Calculated properties

Os3Ge7 [Im-3m, no. 229] by r2SCAN meta-GGA => shear modulus G 29 GPa, Young's modulus E 82 GPa
scheelite-type barium tungstate [I4_1/a, no. 88] by Boltzmann equation in the hybrid HSE06 => HSE06 BTE fraction of phonon thermal conductivity arising from intermode tunneling at 300 K 9.94 %, ratio of maximum to minimum directional lattice thermal conductivity at 300 K from the Boltzmann transport equation with HSE06 1.14, lowest directional lattice thermal conductivity at 300 K from the Boltzmann transport equation with HSE06 1.94 W/mK, average frequency-normalised phonon broadening at 300 K at the HSE06 level 2.7 %, mean phonon thermal conductivity at 300 K from Boltzmann transport with the HSE06 hybrid functional 2.12 W/mK; vs experimental value: thermal conductivity 3 W/(m K) (tetragonal)
La2ZnO2 [I4/mmm, no. 139] by r2SCAN meta-GGA => electrical resistivity of a square nanowire 8 nm wide at 300 K (r2SCAN) 55.6 uOhm cm
In2GeTe [I-42d, no. 122] by Boltzmann equation in r2SCAN => fractional contribution of intermode tunnelling to κph at T = 300 K from the phonon Boltzmann equation in r2SCAN 1.76 %, κL anisotropy (max/min) at 300 K from the r²SCAN phonon BTE 1.10, minimum principal component of κph(300 K) from the BTE at the r²SCAN level 5.18 W/mK, mean phonon Γ/ω at 300 K (r2SCAN BTE) 0.99 %, r2SCAN direction-averaged lattice thermal conductivity κL at 300 K 5.5 W/mK
CuHg2Te3 [Imm2, no. 44] by r2SCAN+rVV10, with independent particles => imaginary refractive index k of the film at 365 nm 1.40, n_film(365 nm) 2.54
Ca2VO4 [Fd-3m] by HSE06 hybrid DFT => mean atomic volume 13.2 A^3/atom
MgCoF6 [R-3, no. 148] by HSEsol => mean atomic volume 12.7 A^3/atom
BaHfS3 [Pnma] by Boltzmann equation in r2SCAN+rVV10 => fractional contribution of intermode tunnelling to κph at T = 300 K from the phonon Boltzmann equation in r2SCAN 17.16 %, κL anisotropy (max/min) at 300 K from the r²SCAN phonon BTE 1.14, minimum principal component of κph(300 K) from the BTE at the r²SCAN level 1.72 W/mK, mean phonon Γ/ω at 300 K (r2SCAN BTE) 3.66 %, average κ_lat (r2SCAN+vdW, 300 K) 1.9 W/mK
half-Heusler LiAlSi by HSE06 hybrid DFT => computed direct band gap 2.56 eV
Ga2SiTe [Pna2_1, no. 33], gap: HSE06, wavelength: 2000, thickness: 500 by r2SCAN meta-GGA => computed Kane energy EP of the lowest direct interband transition 0.00 eV
Ni4Pt7 [P-1, no. 2] by phonons alone in PBEsol, with the spins held in order, at 300 K => mean free path of conduction electrons at 300 K limited by lattice vibrations alone 6.2 nm, ρph(300 K) 19.40 uOhm cm
Hf2NbIn [Fm-3m, no. 225] by r2SCAN meta-GGA => bulk modulus B0 129 GPa